Simulation summary

- Ti3GeN [Cmcm]: phonons alone in r2SCAN, at 300 K mean free path of electrons at 300 K in r2SCAN, with any correction for spin-orbit coupling 5.7 nm, phonon-limited resistivity at 300 K in r2SCAN, with any correction for spin-orbit coupling 30.74 μΩ cm
- Mg7Au2In [I4/mmm]: the Boltzmann equation for a metal (on r2SCAN's electron-phonon coupling, with PBEsol's spin-orbit correction) mean free path of electrons at 300 K in r2SCAN, with any correction for spin-orbit coupling 17.0 nm, phonon-limited resistivity at 300 K 8.46 μΩ cm, resistivity at 300 K of a square wire 8 nm wide in r2SCAN, with any correction for spin-orbit coupling 20.5 μΩ cm, Drude lifetime of the electrons at 300 K in r2SCAN, with any correction for spin-orbit coupling 17.1 fs, ratio of the highest to the lowest resistivity by direction in r2SCAN, with any correction for spin-orbit coupling 1.61, phonon-limited resistivity at 300 K along the best direction in r2SCAN, with any correction for spin-orbit coupling 7.39 μΩ cm
- Zr3Ni4Ge4 [Immm]: phonons alone in r2SCAN, at 300 K mean free path of electrons at 300 K in r2SCAN, with any correction for spin-orbit coupling 16.1 nm, phonon-limited resistivity at 300 K 44.75 μΩ cm
- HfIrAl5 [P4/mmm]: the Boltzmann equation for a metal (on r2SCAN's electron-phonon coupling, with PBEsol's spin-orbit correction) mean free path of electrons at 300 K in r2SCAN, with any correction for spin-orbit coupling 9.2 nm, phonon-limited resistivity at 300 K 16.56 μΩ cm, resistivity at 300 K of a square wire 8 nm wide in r2SCAN, with any correction for spin-orbit coupling 25.2 μΩ cm, Drude lifetime of the electrons at 300 K in r2SCAN, with any correction for spin-orbit coupling 10.9 fs, ratio of the highest to the lowest resistivity by direction in r2SCAN, with any correction for spin-orbit coupling 1.93, phonon-limited resistivity at 300 K along the best direction in r2SCAN, with any correction for spin-orbit coupling 13.91 μΩ cm
- Zr8O3N2 [C2/m]: phonons alone in r2SCAN, at 300 K mean free path of electrons at 300 K in r2SCAN, with any correction for spin-orbit coupling 3.8 nm, phonon-limited resistivity at 300 K 115.91 μΩ cm
- Si5Te6 [R-3m]: the Boltzmann equation for a metal (on r2SCAN's electron-phonon coupling, with PBEsol's spin-orbit correction) mean free path of electrons at 300 K in r2SCAN, with any correction for spin-orbit coupling 6.9 nm, phonon-limited resistivity at 300 K in r2SCAN, with any correction for spin-orbit coupling 58.15 μΩ cm, resistivity at 300 K of a square wire 8 nm wide in r2SCAN, with any correction for spin-orbit coupling 68.8 μΩ cm, Drude lifetime of the electrons at 300 K in r2SCAN, with any correction for spin-orbit coupling 10.8 fs, ratio of the highest to the lowest resistivity by direction 4.41, phonon-limited resistivity at 300 K along the best direction 43.16 μΩ cm
- MgNiSi2 [P21/m]: phonons alone in r2SCAN, at 300 K mean free path of electrons at 300 K in r2SCAN, with any correction for spin-orbit coupling 11.5 nm, phonon-limited resistivity at 300 K 12.60 μΩ cm
- Y3InN2 [P63/mmc]: phonons alone in r2SCAN, at 300 K mean free path of electrons at 300 K in r2SCAN, with any correction for spin-orbit coupling 6.3 nm, phonon-limited resistivity at 300 K in r2SCAN, with any correction for spin-orbit coupling 34.90 μΩ cm